Crystal, Space group, System, experiment, Theory, Remark, Result
Cu3Ag3Sn2, "Pmm2, #25", +2% (001) biaxial strain, -, r2SCAN+rVV10, -, N(E) within ~0.2 eV of E_F 0.248 states/eV per atom
Cs2ZrF4Br2, "P4/mmm, #123", uniaxial strain ∥ [001]: +2%, -, LDA, doubtful: it includes the strain energy of another functional's geometry, strain-induced change in total energy 5.277 meV atom⁻¹
Al3PAs2, "P3m1, #156", -, -, GFN1-xTB (tight binding), -, volume per atom 21.5 Å³/atom
SnSiO4, P2, -, -, r²SCAN, -, volume per atom 14.0 Å³/atom
HfZr2SnS8, "C2/m, #12", +1.5% (001) biaxial strain, -, PBE, -, lattice parameter along the a axis 12.96 Å; cell parameter along the b axis 7.521 Å; unit-cell edge length c 7.424 Å; D_calc 4.143 g/cm³; mean NN distance 2.581 Å; minimum first-shell distance around Sn 2.606 Å
MgSiN2, "R3m, #160", -, MgSiN2 (Pna21): band gap 5.6 eV (X-ray emission and absorption), HSE06@PBE, -, calculated bandgap 2.96 eV
ordered Sc0.6In0.4N, "I4/mmm, #139", -3% (001) biaxial strain, -, PBEsol, -, volume per atom 11.3 Å³/atom
ordered Sn0.5Ge0.5S, "Pmn2_1, #31", -, -, HSE06@PBE, -, calculated bandgap 1.27 eV
CoNi2Cu, "P3m1, #156", -, -, PBEsol, -, N(E) within ~0.2 eV of E_F 1.150 states/eV per atom; Fermi velocity averaged over the Fermi surface 2.584 10⁵ m/s; spin polarization near E_F -68.50 %; max. atomic spin moment m_s 1.625 μB; orientationally averaged unscreened plasma frequency 5.840 eV; basal-plane Drude plasma energy ħω_p 6.150 eV
trigonal Te, "P3_121, #152", "(0001)-plane biaxial strain: -2.4%, cell clamped out of plane", -, PBE+D3, -, lowest zone-center optical phonon frequency (negative if imaginary) 73.53 1/cm
Ag5CuSn2, "Pm, #6", uniaxial strain ∥ [001]: -1%, -, LDA, -, "N(E) within ~0.2 eV of E_F 0.267 states/eV per atom; strain-induced change in total energy 0.415 meV atom⁻¹; σ (uniaxial, tension positive) -0.599 GPa"
CdBe3S3Se, P3m1, -, -, LDA, doubtful: it includes the strain energy of another functional's geometry, formation energy -0.90 eV atom⁻¹
Ru2Ir2Co, "R3m, #160", -, -, PET-OMat-S (machine-learned potential), -, formation energy 0.06 eV atom⁻¹
GeC, "P3m1, #156", "(0001)-plane biaxial strain: -4.5%, cell clamped out of plane", -, GFN1-xTB (tight binding), -, electron band mass 0.38 mₑ
δ-WN, -, -, -, PBEsol, -, Fermi velocity averaged over the Fermi surface 7.239 10⁵ m/s
ε-FeSi, P213, "-3% uniaxial strain along [001], other dimensions held", -, PBE, -, mean NN distance 2.259 Å; minimum first-shell distance around Si 2.259 Å; longest center-to-vertex distance in the Si coordination polyhedron 2.756 Å
MnFeGe2, P21, +1.6% uniaxial strain along [100], -, PBE, -, lattice parameter along the a axis 4.785 Å; cell parameter along the b axis 4.694 Å; unit-cell edge length c 4.697 Å; D_calc 8.060 g/cm³; mean NN distance 2.393 Å; minimum first-shell distance around Mn 2.419 Å
Rb2InCuCl6, Fm-3m, +2.4% biaxial strain in the (001) plane, -, r²SCAN, -, volume per atom 26.2 Å³/atom
ordered Ge0.25Si0.75, "P-4m2, #115", -1.5% (100) biaxial strain, -, PBE, -, volume per atom 20.8 Å³/atom
Ru3NiCuAl3, "Amm2, #38", +0.5% (001) biaxial strain, -, RPBE, -, N(E) within ~0.2 eV of E_F 0.947 states/eV per atom
W3CrP8, "Cm, #8", -, -, PBE, -, volume per atom 14.3 Å³/atom
Ag2PdSn, "Pm, #6", uniaxial strain ∥ [100]: +1.6%, -, MACE-MPA-0 (machine-learned potential), -, volume per atom 18.4 Å³/atom
Mn, Im-3m, -, -, LDA, not the ground state, magnetization M 0.00 μB/atom
RuAl2, "I4/mmm, #139", -0.5% (001) biaxial strain, -, PBEsol, without LO-TO splitting, highest Γ-point phonon frequency 451 1/cm